Computed values

Crystal; Symmetry; Case; Theory; Remark; Result; experimental value
Fe5Co2Pt2Ni; P4/mmm; Ag substituting for Fe (next to 4 Fe, 4 Ni and 4 Pt), 20% Ag; PBEsol; doubtful; c-axis length 16.86 Å; -
corundum-type indium(III) oxide; -; W_In defect, 1 in 12; PBEsol; doubtful; c-axis length 14.62 Å; -
ordered PbZr0.5Ti0.5O3; Pmm2; -; PBE; doubtful; c-axis length 4.451 Å; -
ordered Si1.5Ge0.5C; I-4m2; N_C defect, 1 in 10; PBE; -; "c-axis length 15.15 Å; ⟨d_NN⟩ (dopant site, 4-fold coordination) 1.935 Å; ΔV_atom/V_atom -0.713 %"; -
MnCr2S4; I41/amd; Bi substituting for Mn, 1 in 4; LDA; doubtful; c-axis length 9.872 Å; -
gamma-tin(II) fluoride; -; -; PBEsol; doubtful; "c-axis length 8.184 Å; average nearest-neighbor distance 2.126 Å; shortest interatomic contact 2.126 Å"; -
SrCu2O2; I41/amd; Co_Cu defect, 25% Co; PBEsol; -; "c-axis length 9.733 Å; ⟨d_NN⟩ (dopant site, 2-fold coordination) 1.780 Å; ΔV_atom/V_atom 0.477 %"; -
InBP2; P-4m2; Ge_In defect, 1 in 8; PBE; doubtful; c-axis length 5.544 Å; -
La4Y2O9; P3m1; Hf_La defect (site 3 of 4), 1 in 12; PBE; -; "c-axis length 18.60 Å; ⟨d_NN⟩ (dopant site, 4-fold coordination) 2.044 Å; ΔV_atom/V_atom 0.301 %"; -
tetragonal silver thiogallate; -; Cd_Ag defect, 12.5% Cd; PBEsol; doubtful; c-axis length 10.73 Å; -
gray selenium; -; P_Se defect, 3.7% P; r2SCAN+D3(BJ); -; "c-axis length 5.020 Å; ⟨d_NN⟩ (dopant site, 2-fold coordination) 2.327 Å; ΔV_atom/V_atom -2.258 %"; -
GeSb2Te4 (GST124); C2/m; -; r2SCAN; -; "c-axis length 13.33 Å; density ρ 6.567 g/cc; average nearest-neighbor distance 2.945 Å; mean nearest-neighbour (NN) distance of germanium for a coordination number of 6 2.962 Å"; GeSb2Te4 (stable, layered, R-3m): density 6.467 g/cm³ (calculated from lattice parameters)
CdCl2 (cadmium(II) chloride); P-4m2; -; r2SCAN+D3(BJ); doubtful; "c-axis length 5.062 Å; average interlayer spacing 5.062 Å"; -
TaMoS2Se2; P-6m2; I_Se defect, 1 in 8; PBE+D3(BJ); doubtful; c-axis length 12.30 Å; -
Pt3CuAl4; R3; Cd substituting for Al (next to 2 Cu and 5 Pt), 25% Cd; PBE; -; "c-axis length 8.562 Å; ⟨d_NN⟩ (dopant site, 7-fold coordination) 2.747 Å; ΔV_atom/V_atom 5.915 %"; -
ordered CdHf0.5Zr0.5O3; R3; -; PBEsol; doubtful; c-axis length 14.42 Å; -